Calculated properties

The complex formed by C at an interstitial site and O at an interstitial site in diamond cubic elemental silicon (No. 227) (charge +1, Cs symmetry, local vibrational mode: the 2nd highest of 4) was studied in PBEsol at r²SCAN's lattice, where its ω_harm (64-site cell, 1 k-point) equals 778 cm⁻¹.
Within DFT (r2SCAN), the complex formed by a C dopant on a Si site and a Si vacancy in alpha-quartz silicon dioxide (charge 0, C1 symmetry, local vibrational mode: the highest of 5, in a phonon gap) (remark: its lab check passed, but had no case like this; may depend on the cell's size and k-points) is found to have a vibrational frequency in the harmonic approximation of 1017 cm⁻¹, a harmonic vibrational wavenumber after ¹²C → ¹³C isotopic substitution of the defect's C of 1002 cm⁻¹ and an ω_harm (¹⁶O → ¹⁸O at a nearby O) of 996 cm⁻¹.
Within rev-vdW-DF2, the band of the antisymmetric deformation of CH3 bonded to Si (6 modes per cell) at the reacting site after the step Si-H* + SiMe3(NMe2) → Si-SiMe3* + HNMe2 on H/Si0.5Ge0.5(100)-(2×1) with two H per dimer (one on each atom) (1.2 nm² cell) (remark: one random arrangement of the alloy; the product may have lower forms) is found to have a mean harmonic wavenumber weighted by IR intensity of 1399 cm⁻¹.
Within ωB97X-D3(BJ), gaseous TeO2⁺ (doublet, cation of: tellurium dioxide) is found to have a mode 1 harmonic frequency (3 modes sorted low to high) of 223 cm⁻¹, a mode 2 harmonic frequency (3 modes sorted low to high) of 686 cm⁻¹ and a mode 3 harmonic frequency (3 modes sorted low to high) of 996 cm⁻¹.
Within ωB97X-D3(BJ), gaseous MoH2⁻ (sextet, anion of: molybdenum dihydride) is found to have a mode 1 harmonic frequency (4 modes sorted low to high) of 241 cm⁻¹, a mode 2 harmonic frequency (4 modes sorted low to high) of 242 cm⁻¹, a mode 3 harmonic frequency (4 modes sorted low to high) of 1200 cm⁻¹ and a mode 4 harmonic frequency (4 modes sorted low to high) of 1427 cm⁻¹.
The complex formed by a Si dopant on a Ga site and a Si dopant on a Ga site in InGaZnO4 (indium gallium zinc oxide) (No. 10) (Ga and Zn ordered in rows, charge +2, Ci but nearly C2h symmetry, local vibrational mode: the 8th highest of 8) was studied in DFT (r2SCAN) (remark: its lab check passed, but had no case like this), where its vibrational frequency in the harmonic approximation equals 804 cm⁻¹ and its harmonic LVM frequency (²⁸Si → ³⁰Si at both defect Si atoms) equals 800 cm⁻¹.
Within HSE06 at r²SCAN's lattice, the complex formed by H at an interstitial site and a N interstitial in wurtzite aluminium nitride (No. 186) (charge 0, C1 symmetry, local vibrational mode: the 3rd highest of 4, mainly a stretch of N-N) is found to have a vibrational frequency in the harmonic approximation of 1166 cm⁻¹.
gaseous SiH(SH) (name: hydrido(sulfanyl)silicon) was studied in ωB97X-D3(BJ), where its mode 1 harmonic frequency (6 modes sorted low to high) equals 542 cm⁻¹, its mode 2 harmonic frequency (6 modes sorted low to high) equals 640 cm⁻¹, its mode 3 harmonic frequency (6 modes sorted low to high) equals 655 cm⁻¹, its mode 4 harmonic frequency (6 modes sorted low to high) equals 936 cm⁻¹, its mode 5 harmonic frequency (6 modes sorted low to high) equals 2083 cm⁻¹ and its mode 6 harmonic frequency (6 modes sorted low to high) equals 2735 cm⁻¹.
Within DFT-PBEsol, the band of the Hf-O stretch of OH bonded to Hf (one mode per cell) at the reacting site after the step O-H* + HfI4 → O-HfI3* + HI on hydroxylated monoclinic HfO2(-111) slab carrying 2.3 bridging and 2.3 terminal OH groups per square nanometer (1.3 nm² cell) (remark: such values missed their lab check in r2SCAN+rVV10; the product may have lower forms) is found to have a vibrational frequency in the harmonic approximation of 565 cm⁻¹.
Within DFT (r2SCAN), interstitial F next to interstitial H in bixbyite In2O3 (Ia-3) (charge 0, C1 symmetry, local vibrational mode: the highest of 6, mainly a stretch of O-H) is found to have a vibrational frequency in the harmonic approximation of 3456 cm⁻¹, a harmonic frequency with the defect's H replaced by D of 2513 cm⁻¹ and a ¹⁸O-labelled mode wavenumber in the harmonic approximation (label replacing one ¹⁶O at 0.98 Å from the H of the defect) of 3445 cm⁻¹.
Within ωB97X-D3(BJ), gaseous TiFCl2⁻ (triplet, anion of: dichlorofluorotitanium) is found to have a mode 1 harmonic frequency (6 modes sorted low to high) of 88 cm⁻¹, a mode 2 harmonic frequency (6 modes sorted low to high) of 99 cm⁻¹, a mode 3 harmonic frequency (6 modes sorted low to high) of 113 cm⁻¹, a mode 4 harmonic frequency (6 modes sorted low to high) of 308 cm⁻¹, a mode 5 harmonic frequency (6 modes sorted low to high) of 345 cm⁻¹ and a mode 6 harmonic frequency (6 modes sorted low to high) of 603 cm⁻¹.
Within PBEsol at r²SCAN's lattice, a Si dopant on a Zr site in m-zirconium oxide (charge 0, C1 symmetry, local vibrational mode: the highest of 3, mainly a stretch of O-Si) (remark: its lab check passed, but had no case like this; the structure may be metastable in r2SCAN) is found to have a vibrational frequency in the harmonic approximation of 872 cm⁻¹.
The band of the symmetric C-H stretch of CH3 bonded to Si (3 modes per cell) at the reacting site after the step O-H* + SiMe3(NMe2) → O-SiMe3* + HNMe2 on Ge(100)-(2×1), with one OH and one H on each dimer, and every OH on the same side of the row (1.3 nm² cell) was studied in DFT-PBEsol (remark: the product may have lower forms), where its mean harmonic wavenumber weighted by IR intensity equals 2942 cm⁻¹.
Within RPBE at r²SCAN's lattice, the complex formed by an Y dopant on a Zr site and H at an interstitial site in HfZrO4 (hafnium zirconate) (No. 7) (polar orthorhombic phase, Hf and Zr in alternate (001) planes, charge 0, C1 symmetry, local vibrational mode: the 3rd highest of 3, a bend or wag of H across its bond to O) (remark: may lie within the host's longitudinal optical band) is found to have a vibrational frequency in the harmonic approximation of 802 cm⁻¹.
Within rev-vdW-DF2, the band of the O-H stretch of OH bonded to Mo and Zn (one mode per cell) at the reacting site after the step O-H* + MoO2Cl2 → O-MoO2Cl* + HCl on hydroxylated wurtzite ZnO(0001), with 5.6 bridging OH per nm² (1.1 nm² cell) (remark: such values missed their lab check in r2SCAN+rVV10; the slab has an unscreened polarization field; the product may have lower forms) is found to have a vibrational frequency in the harmonic approximation of 3614 cm⁻¹.
Within DFT-PBEsol, the band of the bend of OH bonded to three Mg and Mo (the lower in wavenumber of 2 such; one mode per cell) at the reacting site after the step O-H* + MoO2Cl2 → O-MoO2Cl* + HCl on hydroxylated MgO(111), with 13.1 bridging OH per nm² (0.9 nm² cell) (remark: such values missed their lab check in r2SCAN+rVV10; the product may have lower forms) is found to have a vibrational frequency in the harmonic approximation of 768 cm⁻¹.
Within DFT (r2SCAN), the complex formed by a C dopant on an Al site and H at an interstitial site in sapphire (aluminium oxide) (charge +2, C1 symmetry, local vibrational mode: the 5th highest of 6, a bend or wag of H across its bond to O) (remark: may depend on the cell's size and k-points) is found to have a vibrational frequency in the harmonic approximation of 1134 cm⁻¹ and a ¹⁸O-labelled mode wavenumber in the harmonic approximation (label replacing one ¹⁶O at 1.01 Å from the H of the defect) of 1131 cm⁻¹.
Within DFT-PBEsol, the band of the N-H stretch of NH bonded to three Ti (12 modes per cell) on TiN(111), with a full layer of NH in the places of the next N (0.9 nm² cell) (remark: such values missed their lab check in r2SCAN+rVV10; an idealized termination) is found to have a mean harmonic wavenumber weighted by IR intensity of 3419 cm⁻¹.
Within DFT (r2SCAN), the complex formed by a F dopant on a N site and H at an interstitial site in hexagonal gallium(III) nitride (charge +1, C1 symmetry, local vibrational mode: the 3rd highest of 4) is found to have a vibrational frequency in the harmonic approximation of 827 cm⁻¹ and an ω_harm (72-site cell, 1 k-point) of 832 cm⁻¹.
Within DFT-PBEsol, the band of the scissor of NH2 bonded to Si (one mode per cell) at the reacting site after the step N-H* + SiMe3Cl → N-SiMe3* + HCl on β-Si3N4(0001) surface terminated with 6.0 NH2 and 6.0 NH per nm² (1.5 nm² cell) (remark: such values missed their lab check in r2SCAN+rVV10; the product may have lower forms) is found to have a vibrational frequency in the harmonic approximation of 1440 cm⁻¹.
The complex formed by a Cd dopant on a Ga site and H at an interstitial site in zinc-blende gallium(III) phosphide (No. 216) (charge 0, C3v symmetry, local vibrational mode: the 2nd highest of 4, a bend or wag of H across its bond to P, 2-fold degenerate) was studied in RPBE at r²SCAN's lattice, where its ω_harm (64-site cell, 1 k-point) equals 451 cm⁻¹.
The complex formed by an O vacancy and H at an interstitial site in hafnon (hafnium orthosilicate) (charge +1, Cs symmetry, local vibrational mode: the 2nd highest of 2, a bend or wag of H across its bond to Si, in a phonon gap) was studied in DFT (r2SCAN) (remark: its lab check passed, but had no case like this; the H fills the vacancy), where its vibrational frequency in the harmonic approximation equals 786 cm⁻¹.
Within PBEsol at r²SCAN's lattice, the complex formed by an O dopant on a C site and O at an interstitial site in 4H-carborundum (4H polytype, charge +2, Cs symmetry, local vibrational mode: the highest of 2, an asymmetric C-O-Si stretch) is found to have a vibrational frequency in the harmonic approximation of 1136 cm⁻¹.
Within ωB97X-D3(BJ), gaseous TiCl3⁻ (triplet, anion of: titanium trichloride) is found to have a mode 1 harmonic frequency (6 modes sorted low to high) of 79 cm⁻¹, a mode 2 harmonic frequency (6 modes sorted low to high) of 88 cm⁻¹, a mode 3 harmonic frequency (6 modes sorted low to high) of 99 cm⁻¹, a mode 4 harmonic frequency (6 modes sorted low to high) of 280 cm⁻¹, a mode 5 harmonic frequency (6 modes sorted low to high) of 352 cm⁻¹ and a mode 6 harmonic frequency (6 modes sorted low to high) of 400 cm⁻¹.